Simulation summary

adsorbed HCHO on the hydroxylated (-111) surface of monoclinic ZrO₂, with 4.5 bridging OH groups per nm², coverage 0.75 per nm², intact; r2SCAN+rVV10 (remark: a bond of the surface opens); shortest O-Zr bond length between adsorbate and surface 2.08 Å; shortest C-O bond length between adsorbate and surface 1.48 Å; maximum change in C–O bond length upon adsorption 0.154 Å; maximum change in C–H bond length upon adsorption -0.015 Å